Crystal, Symmetry, Method, Average distance from the C site to its 4 nearest neighbors [Å]
M-carbon (C), -, r2SCAN, 1.547
Sn7Ge5C2, Cm, r2SCAN, 2.189